Simulation summary

DFT-r2SCAN run on Cr1 Li3 Mo2 O6 in C2/m (remark: not the ground state; doubtful) finished: lowest ω_opt(Γ) (< 0 if imaginary) = -811.8 cm^-1
DFT-HSE06 run on La1 Rh2 Zn3 in P6/mmm, +2% [1-100] uniaxial strain finished: lowest ω_opt(Γ) (< 0 if imaginary) = 84.78 cm^-1